DFT-r2SCAN run on YW15Ru48 (space group Fmm2) finished: density = 14.08 g/cc, cohesive energy (E_coh) = 6.68 eV atom⁻¹, DOS at the Fermi level = 1.08 per eV per atom
MS2 run on cubic PdCu3Ga8 (space group Pm-3m) finished: density = 7.38 g/cc, DOS at the Fermi level = 0.29 per eV per atom
DFT-r2SCAN run on cubic Ba2SmNbO6 (space group Fm-3m) finished: density = 6.49 g/cc, ΔE vs. competing phases = 9 meV/atom [observed: density = 6.666 g/cm³]
DFT-r2SCAN run on tetragonal Ti2CrB2 (space group P4/mbm) finished: density = 5.23 g/cc, ΔE vs. competing phases = 42 meV/atom, cohesive energy (E_coh) = 5.72 eV atom⁻¹, DOS at the Fermi level = 0.41 per eV per atom
DFT-r2SCAN run on tetragonal NbCoRu (space group I4mm) finished: density = 9.69 g/cc, ΔE vs. competing phases = 120 meV/atom, cohesive energy (E_coh) = 5.90 eV atom⁻¹, DOS at the Fermi level = 0.60 per eV per atom
DFT-r2SCAN run on hexagonal SmMgIn (space group P-62m) finished: density = 6.08 g/cc, ΔE vs. competing phases = -96 meV/atom, DOS at the Fermi level = 0.13 per eV per atom
DFT-r2SCAN run on Au2ZnAl (space group P4mm) finished: density = 12.31 g/cc, ΔE vs. competing phases = 11 meV/atom, cohesive energy (E_coh) = 3.29 eV atom⁻¹, DOS at the Fermi level = 0.24 per eV per atom
r2SCAN+rVV10 run on monoclinic Zn2Si2As3P (space group C2) finished: density = 4.47 g/cc, ΔE vs. competing phases = 3 meV/atom, cohesive energy (E_coh) = 3.51 eV atom⁻¹
DFT-r2SCAN run on monoclinic Cd31MoO16Te16 (space group C2) finished: density = 6.41 g/cc, ΔE vs. competing phases = 174 meV/atom, cohesive energy (E_coh) = 2.65 eV atom⁻¹, DOS at the Fermi level = 0.04 per eV per atom
DFT-r2SCAN run on Ga2SnTe (space group I-42d) finished: density = 5.34 g/cc, ΔE vs. competing phases = 36 meV/atom, cohesive energy (E_coh) = 2.98 eV atom⁻¹
r2SCAN+rVV10 run on rhombohedral BiSb3Te6 (space group R3m) finished: density = 6.62 g/cc, ΔE vs. competing phases = -4 meV/atom, cohesive energy (E_coh) = 2.74 eV atom⁻¹
r2SCAN+rVV10 run on orthorhombic LaCu3Ge (space group Cmcm) finished: density = 7.66 g/cc, ΔE vs. competing phases = 100 meV/atom, cohesive energy (E_coh) = 4.48 eV atom⁻¹, DOS at the Fermi level = 0.43 per eV per atom
r2SCAN+rVV10 run on ScSbS3 (space group P21/m) finished: density = 3.76 g/cc, ΔE vs. competing phases = 48 meV/atom, cohesive energy (E_coh) = 4.47 eV atom⁻¹
DFT-r2SCAN run on orthorhombic CaIrO3 (space group Pnma) finished: density = 8.15 g/cc, ΔE vs. competing phases = 39 meV/atom, cohesive energy (E_coh) = 5.41 eV atom⁻¹, DOS at the Fermi level = 0.32 per eV per atom
r2SCAN+rVV10 run on orthorhombic BaAu2GeSe4 (space group I222) finished: density = 6.94 g/cc, ΔE vs. competing phases = 12 meV/atom, cohesive energy (E_coh) = 3.86 eV atom⁻¹
DFT-r2SCAN run on powellite (CaMoO4) finished: density = 4.28 g/cc, ΔE vs. competing phases = -184 meV/atom, cohesive energy (E_coh) = 5.92 eV atom⁻¹ [observed: density = 4.34 g/cm³ (powellite, natural mineral, typical average)]
r2SCAN+rVV10 run on monoclinic Ag2PbHgSe2S2 (space group C2) finished: density = 6.62 g/cc, ΔE vs. competing phases = 119 meV/atom, cohesive energy (E_coh) = 2.88 eV atom⁻¹
DFT-r2SCAN run on monoclinic Rb4OsO4 (space group C2/m) finished: density = 5.11 g/cc, ΔE vs. competing phases = -49 meV/atom, cohesive energy (E_coh) = 3.91 eV atom⁻¹
DFT-r2SCAN run on tetragonal SrCdO2 (space group P4/mmm) finished: density = 6.39 g/cc, ΔE vs. competing phases = 59 meV/atom, cohesive energy (E_coh) = 4.19 eV atom⁻¹
DFT-r2SCAN run on orthorhombic La3Cu4Sb4 (space group Immm) finished: density = 7.33 g/cc, ΔE vs. competing phases = 123 meV/atom, cohesive energy (E_coh) = 4.16 eV atom⁻¹, DOS at the Fermi level = 0.57 per eV per atom
DFT-r2SCAN run on cubic Cr (space group Im-3m), no spin finished: density = 7.63 g/cc, cohesive energy (E_coh) = 3.23 eV atom⁻¹, DOS at the Fermi level = 0.585 per eV per atom [observed: Cr (Im-3m): cohesive energy = 4.1 eV per atom (0 K); Cr (bcc, Im-3m): density = 7.19 g/cm³ (293 K)]
r2SCAN+rVV10 run on Ca3Ni2Ga9 (space group Immm) finished: density = 5.89 g/cc, ΔE vs. competing phases = 59 meV/atom, cohesive energy (E_coh) = 3.61 eV atom⁻¹, DOS at the Fermi level = 0.34 per eV per atom
DFT-r2SCAN run on Hf2PbC MAX phase finished: density = 13.34 g/cc, ΔE vs. competing phases = -41 meV/atom, cohesive energy (E_coh) = 6.56 eV atom⁻¹, DOS at the Fermi level = 0.36 per eV per atom
DFT-PBEsol run on monoclinic Zr8N7 (space group C2/m) finished: density = 7.27 g/cc, ΔE vs. competing phases = -1 meV/atom, DOS at the Fermi level = 0.29 per eV per atom
r2SCAN+rVV10 run on rhombohedral Ho2NBr2 (space group R-3m) finished: density = 7.72 g/cc, ΔE vs. competing phases = -28 meV/atom, DOS at the Fermi level = 0.27 per eV per atom
DFT-r2SCAN run on monoclinic Sr6Ca2Co5Fe3O24 (space group P2) finished: density = 5.51 g/cc, ΔE vs. competing phases = 57 meV/atom, cohesive energy (E_coh) = 5.09 eV atom⁻¹, DOS at the Fermi level = 0.13 per eV per atom
optB86b-vdW run on trigonal Bi4CdTe7 (space group P-3m1) finished: density = 7.61 g/cc, ΔE vs. competing phases = 8 meV/atom
r2SCAN+U run on orthorhombic In11CrMo12O48 (space group Cmmm) finished: density = 6.26 g/cc, ΔE vs. competing phases = 11 meV/atom
DFT-PBEsol run on Sr7Bi16TiO48 (space group P-31m) finished: density = 7.14 g/cc, ΔE vs. competing phases = 95 meV/atom, DOS at the Fermi level = 0.13 per eV per atom
DFT-r2SCAN run on triclinic Cu6Zn3As4S12 (space group P1) finished: density = 4.38 g/cc, ΔE vs. competing phases = 34 meV/atom, cohesive energy (E_coh) = 3.41 eV atom⁻¹ [observed: Cu6Zn3As4S12 (hexagonal, R3): density = 4.38 g/cm³ (calculated from X-ray cell)]
DFT-r2SCAN run on monoclinic Bi2Si2O7 (space group C2/m) finished: density = 6.38 g/cc, ΔE vs. competing phases = 53 meV/atom, cohesive energy (E_coh) = 5.31 eV atom⁻¹
r2SCAN+rVV10 run on ZrNbAl6 (space group P4/mmm) finished: density = 4.35 g/cc, ΔE vs. competing phases = 22 meV/atom, cohesive energy (E_coh) = 4.88 eV atom⁻¹, DOS at the Fermi level = 0.22 per eV per atom